Computed values

PBEsol gives the band of the Si-H stretch of SiH bonded to three Si (2 modes per cell) at the reacting site after the step SiH2Cl2(g) → SiH2Cl* + Cl* (at two bonded surface atoms (bare Ge and bare Ge)) on otherwise H-saturated Si(110) surface (1.3 nm² surface cell) (remark: the product may have lower forms) an ω_harm (intensity-weighted mean) of 2109 cm⁻¹.
RPBE at r2SCAN's lattice gives a nearest-neighbor Cu_i–B_Si pair in low quartz (silicon dioxide) (charge 0, C1 symmetry, local vibrational mode: the 2nd highest of 4, in a phonon gap) (remark: its lab check passed, but had no case like this) a harm. freq. of 927 cm⁻¹.
PBEsol gives the band of the C-H stretch of CH3 bonded to N (the lower in wavenumber of 2 such; 2 modes per cell) at the reacting site after the step N-H* + SiMe2(NMe2)2 → N-SiMe2(NMe2)* + HNMe2 on (0001)-oriented β-Si3N4 with 6.0 NH2 and 6.0 NH surface species per nm² (1.5 nm² surface cell) (remark: such values missed their lab check in r2SCAN+rVV10; the product may have lower forms) an ω_harm (intensity-weighted mean) of 2855 cm⁻¹.
ωB97X-D3(BJ) predicts that gaseous PbCl2 (name: lead dichloride) has a harmonic vibrational frequency of mode 1 of 3 (ascending order) of 105 cm⁻¹, a harmonic vibrational frequency of mode 2 of 3 (ascending order) of 321 cm⁻¹ and a harmonic vibrational frequency of mode 3 of 3 (ascending order) of 341 cm⁻¹.
ωB97X-D3(BJ) predicts that gaseous ReO2Cl⁺ (doublet, cation of: chlorodioxorhenium) has a harmonic vibrational frequency of mode 1 of 6 (ascending order) of 149 cm⁻¹, a harmonic vibrational frequency of mode 2 of 6 (ascending order) of 191 cm⁻¹, a harmonic vibrational frequency of mode 3 of 6 (ascending order) of 356 cm⁻¹, a harmonic vibrational frequency of mode 4 of 6 (ascending order) of 507 cm⁻¹, a harmonic vibrational frequency of mode 5 of 6 (ascending order) of 1093 cm⁻¹ and a harmonic vibrational frequency of mode 6 of 6 (ascending order) of 1148 cm⁻¹.
r2SCAN+rVV10 gives the band of the bend of OH bonded to two Hf (mixed with the Hf-O stretch of OH bonded to two Hf; the 5th highest in wavenumber of 5 such; one mode per cell) at the reacting site after the step O-HfCl3* + H2O → O-HfCl2(OH)* + HCl (earlier: HfCl4 binds at O-H and loses Cl as HCl) on hydroxylated m-HfO2(-111) (2.3 terminal OH and 2.3 μ-OH per nm²) (1.3 nm² surface cell) (remark: such values missed their lab check in r2SCAN+rVV10; the product may have lower forms) a harm. freq. of 487 cm⁻¹ and an ω_harm (D in place of H) of 385 cm⁻¹.
PBEsol gives the band of the O-H stretch of weakly hydrogen-bonded OH bonded to two Al (3 modes per cell) at the reacting site after the step O-H* + HfCl4 → O-HfCl3* + HCl on hydroxylated α-Al2O3(0001), with 15.3 bridging OH per nm² (1.4 nm² cell) (remark: such values missed their lab check in r2SCAN+rVV10; the product may have lower forms) an ω_harm (intensity-weighted mean) of 3541 cm⁻¹.
rev-vdW-DF2 predicts that the band of the O-H stretch of OH bonded to three Mg (12 modes per cell) on hydroxylated MgO(111), with 13.1 bridging OH per nm² (0.9 nm² cell) (remark: such values missed their lab check in r2SCAN+rVV10) has an ω_harm (intensity-weighted mean) of 3781 cm⁻¹.
HSE06 predicts that the C_i defect in diamond-cubic germanium [Fd-3m] (at the measured lattice, charge 0, Cs symmetry, local vibrational mode: the 3rd highest of 3) (remark: the ground state's spin is unsure) has a vibrational wavenumber in the harmonic approximation using a cell with 64 sites and a single k point of 320 cm⁻¹.
r2SCAN+rVV10 predicts that the band of the torsion of OH bonded to Zr (3 modes per cell) on hydroxylated (-111) surface of monoclinic ZrO2 with 2.3 terminal OH/nm², 2.3 bridging OH/nm² and 2.3 H2O/nm² (1.3 nm² surface cell) (remark: such values missed their lab check in r2SCAN+rVV10) has an ω_harm (intensity-weighted mean) of 575 cm⁻¹ and an ω_harm (D in place of H) of 429 cm⁻¹.